Compound	Case	Functional	Remark	Result
Ge(111) with one H on each top Ge atom	etch step (*Ge)3Ge(CH3) + HF(g) → (*Ge)2GeF(CH3) + *GeH (HF breaking the Ge-Ge back bond), in-plane supercell area: 1.25 nm2	ωB97M-V//r2SCAN+rVV10	r2SCAN+rVV10 missed its lab check on barriers	activation barrier (from the adsorbed state) 2.22 eV; transition-state energy (relative to the separated reactants) 2.08 eV; reverse barrier 1.52 eV
Si(100)-(2×1) with a monolayer of hydrogen (one H on every dimerized Si)	reaction Si-H* + Zr(NMe2)4 → Si-NMe2* + ZrH(NMe2)3 (ligand's swap with surface hydrogen), computational cell spanning 1.18 nm^2	RPBE//r2SCAN+rVV10	not checked against measurements	activation barrier (largest rise from a minimum to a saddle) 1.35 eV; transition-state energy (relative to the separated reactants) 1.83 eV; reverse barrier (largest rise from a minimum to a saddle) 0.22 eV; overall barrier (largest rise from any state to a later one, desorption included) 1.83 eV
amorphous SiO2 with 4.1 OH per nm²	etch step (*O)3Si(OH) + HF(g) + HF(g) → (*O)2SiF(OH) + *OH + HF(g) (HF breaking the Si-O back bond, with a second HF as the proton's relay), at a site where one Si atom starts bonded to O at 1.60, O at 1.63, O at 1.64, O at 1.64 Å, 1.45 nm² cell	ωB97M-V//r2SCAN+rVV10	r2SCAN+rVV10 missed its lab check on barriers; one patch of a glass that a learned potential made; one site of one small amorphous model; the surface is metastable, as it has a lower form	activation barrier (from the adsorbed state) 1.32 eV
β-Si3N4(0001) with 6.0 × 10¹⁴ Si-H and 6.0 × 10¹⁴ NH cm⁻²	etch step (*N)2(*NH)SiH + HF(g) → (*N)(*NH)SiHF + *NH (HF breaking the Si-N back bond (to *N)), lateral cell size: 1.50 nm²	rev-vdW-DF2//r2SCAN+rVV10	r2SCAN+rVV10 missed its lab check on barriers	activation barrier (from the adsorbed state) 0.90 eV; transition-state energy (relative to the separated reactants) 0.43 eV; reverse barrier 0.34 eV
OH-terminated a-Al2O3, 7.2 OH/nm²	etch step *Al + *OH + HF(g) → *Al-F + H2O(g) (HF turning OH into H2O), in-plane supercell area: 1.11 nm2	rev-vdW-DF2//r2SCAN+rVV10	not checked against measurements; a barrierless path may exist; one patch of a glass that a learned potential made; other bonds change too; the surface is metastable, as it has a lower form	activation barrier (from the adsorbed state) 0.32 eV; transition-state energy (relative to the separated reactants) -0.58 eV; reverse barrier (from the adsorbed products) 0.03 eV
4H-SiC(0001), otherwise H-terminated	reaction H(g) + CH3* → CH2* + H2(g) (abstraction by a radical) at a surface Si atom, neighbouring Si capped by H, 0.98 nm² simulation cell	ωB97M-V//r2SCAN+rVV10 with a CCSD(T) cluster correction	r2SCAN+rVV10 missed its lab check on barriers	activation barrier (from the adsorbed state) 0.53 eV; transition-state energy (relative to the separated reactants) 0.55 eV; reverse barrier (from the adsorbed products) 0.69 eV; overall barrier (largest rise from any state to a later one, desorption included) 0.55 eV